barium monosilicide (BaSi) (Cmcm), no spin / r²SCAN / theoretical density: 4.35 g cm⁻³ / E_coh: 3.88 eV per atom / electronic DOS g(E_F): 0.239 per eV per atom; vs experiment: BaSi (Cmcm): density 4.433 g/cm³ (X-ray)
Be2ZnTe3 (Cc) / HSE / calculated bandgap energy: 2.78 eV
CdCaSb2 (Pnma), (4 0 1) face / r2SCAN+rVV10 / surface energy: 0.59 J m⁻²
Y2O2Se (P-3m1) / r2SCAN+rVV10 / mean atomic volume: 17.2 A^3/atom
MnHoO4 (I41/amd) / HSE (remark: 4f levels left out) / calculated direct gap E_g^dir: 3.26 eV
VPb15S48 (P1) / r2SCAN+rVV10 / bulk modulus B: 18 GPa
ScGa7N8 (Cm), interstitial As / the study of a defect (r2SCAN, against HSE06's band edges) / defect formation energy at mid-gap under the most favorable growth conditions: 7.25 eV / interstitial E_f at E_F = E_g/2 (elemental chemical potential): 6.62 eV
defect chalcopyrite zinc thiogallate (I-4) / G₀W₀@r2SCAN (with r2SCAN's spin-orbit coupling added) / calculated lowest direct energy gap at the G0W0 level including spin–orbit interaction: 3.95 eV / calculated difference between the direct and fundamental band gaps (G0W0+SOC): 0.00 eV